DFT results

Boltzmann equation in the hybrid HSE06 gives LiAlSi7As2 (space group C2/m) a relative coherence contribution to the lattice thermal conductivity at 300 K (BTE, HSE06) of 2.38 %, a HSE06 anisotropy ratio (max/min) of the lattice thermal conductivity at 300 K of 6.4, a lowest principal lattice thermal conductivity κ_lat at T = 300 K with the HSE06 hybrid functional of 3.06 W m⁻¹ K⁻¹, a HSE06 average phonon linewidth-to-frequency ratio at 300 K of 1.2 % and an average lattice thermal conductivity at 300 K from the Boltzmann transport equation (HSE06) of 13.21 W m⁻¹ K⁻¹.
Boltzmann equation in the hybrid HSE06 gives orthorhombic ordered Sn₀.₂₅Ge₀.₂₅Si₀.₅ (space group I2₁2₁2₁, #24) a relative coherence contribution to the lattice thermal conductivity at 300 K (BTE, HSE06) of 0.15 %, a ratio of maximum to minimum directional lattice thermal conductivity at 300 K from the Boltzmann transport equation with HSE06 of 1.18, a smallest principal value of the HSE06 BTE lattice thermal conductivity tensor at 300 K of 25.00 W m⁻¹ K⁻¹, a phonon ⟨Γ/ω⟩ at 300 K (HSE06, BTE) of 0.40 % and a directionally averaged HSE06 κL at 300 K of 27.7 W m⁻¹ K⁻¹.
Boltzmann equation in the hybrid HSE06 predicts that Mg4HgS5 (space group R3m) has a relative coherence contribution to the lattice thermal conductivity at 300 K (BTE, HSE06) of 2.11 %, a ratio of maximum to minimum directional lattice thermal conductivity at 300 K from the Boltzmann transport equation with HSE06 of 6.78, a smallest principal value of the HSE06 BTE lattice thermal conductivity tensor at 300 K of 1.63 W m⁻¹ K⁻¹, a phonon ⟨Γ/ω⟩ at 300 K (HSE06, BTE) of 1.73 %, an average lattice thermal conductivity at 300 K from the Boltzmann transport equation (HSE06) of 7.90 W m⁻¹ K⁻¹ and an average lattice thermal conductivity at 300 K for a grain size of 50 nm (HSE06) of 5 W m⁻¹ K⁻¹.
Boltzmann equation in the hybrid HSE06 predicts that monoclinic BaSr₃Sc₂Ga₂O₁₀ (space group P2₁, #4) has a relative coherence contribution to the lattice thermal conductivity at 300 K (BTE, HSE06) of 27.51 %, a ratio of maximum to minimum directional lattice thermal conductivity at 300 K from the Boltzmann transport equation with HSE06 of 1.25, a smallest principal value of the HSE06 BTE lattice thermal conductivity tensor at 300 K of 2.08 W m⁻¹ K⁻¹, a HSE06 average phonon linewidth-to-frequency ratio at 300 K of 3.6 % and an average lattice thermal conductivity at 300 K from the Boltzmann transport equation (HSE06) of 2.40 W m⁻¹ K⁻¹.
Boltzmann equation in the hybrid HSE06 predicts that tetragonal Ag₂CdO₄ (space group I4₁/amd, #141) has a relative coherence contribution to the lattice thermal conductivity at 300 K (BTE, HSE06) of 3.78 %, a ratio of maximum to minimum directional lattice thermal conductivity at 300 K from the Boltzmann transport equation with HSE06 of 9.05, a smallest principal value of the HSE06 BTE lattice thermal conductivity tensor at 300 K of 2.49 W m⁻¹ K⁻¹, a phonon ⟨Γ/ω⟩ at 300 K (HSE06, BTE) of 1.65 %, an average lattice thermal conductivity at 300 K from the Boltzmann transport equation (HSE06) of 15.84 W m⁻¹ K⁻¹ and an average lattice thermal conductivity at 300 K for a grain size of 50 nm (HSE06) of 8.9 W m⁻¹ K⁻¹.
Boltzmann equation in the hybrid HSE06 predicts that monoclinic HfZrTa₂O₉ (space group Pm, #6) has a relative coherence contribution to the lattice thermal conductivity at 300 K (BTE, HSE06) of 4.58 %, a HSE06 anisotropy ratio (max/min) of the lattice thermal conductivity at 300 K of 3.5, a lowest principal lattice thermal conductivity κ_lat at T = 300 K with the HSE06 hybrid functional of 4.13 W m⁻¹ K⁻¹, a HSE06 average phonon linewidth-to-frequency ratio at 300 K of 1.9 % and an average lattice thermal conductivity at 300 K from the Boltzmann transport equation (HSE06) of 10.03 W m⁻¹ K⁻¹.
Boltzmann equation in the hybrid HSE06 predicts that C5A3 (Ca₅Al₆O₁₄) has a relative coherence contribution to the lattice thermal conductivity at 300 K (BTE, HSE06) of 31.90 % and a phonon ⟨Γ/ω⟩ at 300 K (HSE06, BTE) of 2.44 %.
Boltzmann equation in the hybrid HSE06 predicts that monoclinic Bi₂CoMnO₆ (space group C2/c, #15) has a relative coherence contribution to the lattice thermal conductivity at 300 K (BTE, HSE06) of 20.91 % and a phonon ⟨Γ/ω⟩ at 300 K (HSE06, BTE) of 3.62 %.